Calculated properties

Crystal	Theory	Remark	Thermochemical threshold at 0 K [eV]
the gas-phase dissociative ionization e⁻ + AlF2(NH2) → AlF2 + NH2⁺ + 2 e⁻	PBE0-D3(BJ)//ωB97X-D3(BJ)	not checked against measurements	15.50
gas-phase reaction e + AlO(OH) → OH⁺ + AlO + 2e	ωB97M-V//ωB97X-D3(BJ)	not checked against measurements	17.75
gas-phase dissociative ionization e⁻ + SiMe(OH) → Si(OH) + CH3⁺ + 2 e⁻	CCSD(T)//ωB97X-D3(BJ)	not checked against measurements	12.96
gas-phase dissociative electron attachment e⁻ + GaMe(OAc) → Ga(OAc)⁻ + CH3	PBE0-D3(BJ)//ωB97X-D3(BJ)	not checked against measurements	1.01
F⁻ formation from gaseous SbFBr2 by electron-induced ion-pair dissociation, leaving SbBr2⁺	CCSD(T)//ωB97X-D3(BJ)	not checked against measurements	9.33
dissociative attachment of a free electron to an isolated LaH molecule to form La⁻ and H	PBE0-D3(BJ)//ωB97X-D3(BJ)	not checked against measurements; an atom's spin-orbit lowering may be too small	2.20
gas-phase dissociative ionization e⁻ + SiF3(OtBu) → SiF3⁺ + OtBu + 2 e⁻	ωB97M-V//ωB97X-D3(BJ)	not checked against measurements	14.55
gas-phase dissociative ionization e⁻ + RuEt → Ru⁺ + C2H5 + 2 e⁻	CCSD(T)//ωB97X-D3(BJ)	not checked against measurements; a species has a lower, rearranged form; an atom's spin-orbit lowering may be too small	9.32
ionizing electron–ZrCl2(NH2)2 collision in the gas phase that yields the ZrCl2(NH2) cation, a neutral NH2 fragment and 2 free electrons	B2GP-PLYP-D3(BJ)//ωB97X-D3(BJ)	not checked against measurements	11.36
gas-phase ion-pair formation e⁻ + MoO2Cl2(OMe2) → MoO2Cl(OMe2)⁺ + Cl⁻ + e⁻	PBE0-D3(BJ)//ωB97X-D3(BJ)	not checked against measurements	7.15
gas-phase dissociative ionization e⁻ + ZrMe3 → ZrMe2 + CH3⁺ + 2 e⁻	CCSD(T)//ωB97X-D3(BJ)	not checked against measurements; a ground state's spin is unsure	13.03
process AsH2(NH2)(g) + e⁻ → AsH(NH2)(g) + H⁺(g) + 2e⁻	ωB97M-V//ωB97X-D3(BJ)	not checked against measurements	16.31
gas-phase dissociative ionization e⁻ + ZrCl2(OMe)2 → ZrCl(OMe)2⁺ + Cl + 2 e⁻	PBE0-D3(BJ)//ωB97X-D3(BJ)	not checked against measurements	11.51
gas-phase ion-pair formation e⁻ + MoMeF3 → MoMeF2⁺ + F⁻ + e⁻	r²SCAN-D4//ωB97X-D3(BJ)	not checked against measurements	10.24
the gas-phase dissociative electron attachment e⁻ + SnMe2F2 → SnMe2F⁻ + F	PBE0-D3(BJ)//ωB97X-D3(BJ)	not checked against measurements	3.03
dissociative electron attachment to gas-phase Al(CF3) giving CF3⁻ and Al	r²SCAN-D4//ωB97X-D3(BJ)	not checked against measurements	1.27